DFT results

DFT (r2SCAN) run on Zr7Mn2Ru2AlO2 (#44) finished: largest site-resolved magnetic moment = 3.45 Bohr magnetons, μ_0M = 0.00 T, abs((N_↑ − N_↓)/(N_↑ + N_↓)) at E_F = 0.00 %, lowest energy among non-FM spin configurations, referenced to FM = -62 meV per magnetic atom
r2SCAN+U run on MnFe4In5O15 (#63) (remark: the magnetic order is undecided) finished: largest site-resolved magnetic moment = 3.85 Bohr magnetons, μ_0M = 0.16 T, lowest energy among non-FM spin configurations, referenced to FM = -183 meV per magnetic atom
DFT (r2SCAN) run on RuO(PO4) (#15) finished: largest site-resolved magnetic moment = 1.20 Bohr magnetons, μ_0M = 0.00 T, lowest energy among non-FM spin configurations, referenced to FM = -194 meV per magnetic atom
r2SCAN+U run on PdTiO3 (#148) finished: largest site-resolved magnetic moment = 1.24 Bohr magnetons, μ_0M = 0.00 T, lowest energy among non-FM spin configurations, referenced to FM = -20 meV per magnetic atom
DFT (r2SCAN) run on TaMoO4 (#13) finished: largest site-resolved magnetic moment = 0.54 Bohr magnetons, μ_0M = 0.17 T
DFT (r2SCAN) run on Fe4Al4Ge (#83) finished: largest site-resolved magnetic moment = 2.16 Bohr magnetons, μ_0M = 0.00 T, abs((N_↑ − N_↓)/(N_↑ + N_↓)) at E_F = 0.00 %, lowest energy among non-FM spin configurations, referenced to FM = -89 meV per magnetic atom
r2SCAN+U run on CuZnNiO3 (#5) finished: largest site-resolved magnetic moment = 1.65 Bohr magnetons, μ_0M = 0.00 T
r2SCAN+U run on NaV(SO4)F2 (#56) finished: largest site-resolved magnetic moment = 1.50 Bohr magnetons, μ_0M = 0.00 T, lowest energy among non-FM spin configurations, referenced to FM = -2 meV per magnetic atom
DFT (r2SCAN) run on Hf7Fe6Ge6H8 (#139) (remark: the magnetic order is undecided) finished: largest site-resolved magnetic moment = 2.77 Bohr magnetons, μ_0M = 0.20 T, abs((N_↑ − N_↓)/(N_↑ + N_↓)) at E_F = 7 %, lowest energy among non-FM spin configurations, referenced to FM = -10 meV per magnetic atom
DFT (r2SCAN) run on Fe5Pt3 (I4/mmm) finished: largest site-resolved magnetic moment = 3.20 Bohr magnetons, μ_0M = 1.77 T, abs((N_↑ − N_↓)/(N_↑ + N_↓)) at E_F = 73 %, lowest energy among non-FM spin configurations, referenced to FM = 66 meV per magnetic atom
DFT (r2SCAN) run on Y2TaO5 (#62) finished: largest site-resolved magnetic moment = 0.05 Bohr magnetons, μ_0M = 0.02 T, abs((N_↑ − N_↓)/(N_↑ + N_↓)) at E_F = 61 %
r2SCAN+rVV10 run on TaSe (#164) (remark: the magnetic order is undecided) finished: largest site-resolved magnetic moment = 0.05 Bohr magnetons, μ_0M = 0.02 T, abs((N_↑ − N_↓)/(N_↑ + N_↓)) at E_F = 40 %, lowest energy among non-FM spin configurations, referenced to FM = 1 meV per magnetic atom
r2SCAN+U run on CuMoF5 (#15) finished: largest site-resolved magnetic moment = 1.69 Bohr magnetons, μ_0M = 0.00 T
DFT (r2SCAN) run on FeBSe3 (#12) finished: largest site-resolved magnetic moment = 1.98 Bohr magnetons, μ_0M = 0.00 T, lowest energy among non-FM spin configurations, referenced to FM = -2 meV per magnetic atom
r2SCAN+U run on Ge3MoO6 (#20) (remark: the magnetic order is undecided) finished: largest site-resolved magnetic moment = 1.10 Bohr magnetons, μ_0M = 0.16 T, lowest energy among non-FM spin configurations, referenced to FM = 0.0 meV per magnetic atom
r2SCAN+U run on MgNiFe2O6 (P-3m1) (remark: the magnetic order is undecided) finished: largest site-resolved magnetic moment = 3.18 Bohr magnetons, μ_0M = 0.00 T
r2SCAN+U run on Mn2IrO6 (P21/c) finished: largest site-resolved magnetic moment = 2.58 Bohr magnetons, μ_0M = 0.00 T, lowest energy among non-FM spin configurations, referenced to FM = -13 meV per magnetic atom
DFT (r2SCAN) run on TiGeRuO6 (#35) finished: largest site-resolved magnetic moment = 1.04 Bohr magnetons
DFT (r2SCAN) run on Sc2Nb3Mn9Al (#5) finished: largest site-resolved magnetic moment = 3.22 Bohr magnetons, μ_0M = 0.00 T, abs((N_↑ − N_↓)/(N_↑ + N_↓)) at E_F = 0.00 %
DFT (r2SCAN) run on Sc2NbO5 (#12) finished: largest site-resolved magnetic moment = 0.43 Bohr magnetons, μ_0M = 0.11 T
DFT (r2SCAN) run on Sr2P (#166) (remark: the magnetic order is undecided) finished: largest site-resolved magnetic moment = 0.07 Bohr magnetons, μ_0M = 0.07 T, abs((N_↑ − N_↓)/(N_↑ + N_↓)) at E_F = 30 %
r2SCAN+U+rVV10 run on CrSn2O6 (#31) (remark: the magnetic order is undecided) finished: largest site-resolved magnetic moment = 1.90 Bohr magnetons, μ_0M = 0.23 T, abs((N_↑ − N_↓)/(N_↑ + N_↓)) at E_F = 100 %, lowest energy among non-FM spin configurations, referenced to FM = 0.0 meV per magnetic atom
r2SCAN+U run on RbCuPdF5 (#74) finished: largest site-resolved magnetic moment = 0.81 Bohr magnetons, μ_0M = 0.00 T, lowest energy among non-FM spin configurations, referenced to FM = -19 meV per magnetic atom
DFT (r2SCAN) run on YFeOs (Imma) finished: largest site-resolved magnetic moment = 2.84 Bohr magnetons, μ_0M = 0.55 T, abs((N_↑ − N_↓)/(N_↑ + N_↓)) at E_F = 25 %, lowest energy among non-FM spin configurations, referenced to FM = 63.9 meV per magnetic atom